r²SCAN-D4//ωB97X-D3(BJ) predicts that gaseous GeCl3(NEtMe) (name: trichloro(ethylmethylamino)germane) (remark: not checked against measurements; the ion is at best metastable) has an adiabatic ionization energy (AIE) of 8.09 eV.
B2GP-PLYP-D3(BJ)//ωB97X-D3(BJ) gives gaseous BCl2 (name: boron dichloride) an adiabatic ionization energy (AIE) of 7.30 eV.
PBE0-D3(BJ)//ωB97X-D3(BJ) predicts that gaseous ZnMeEt (name: ethyl(methyl)zinc) (remark: not checked against measurements) has an adiabatic ionization energy (AIE) of 8.27 eV.
r²SCAN-D4//ωB97X-D3(BJ) predicts that gaseous ICN (name: cyanogen iodide) has an adiabatic ionization energy (AIE) of 10.59 eV.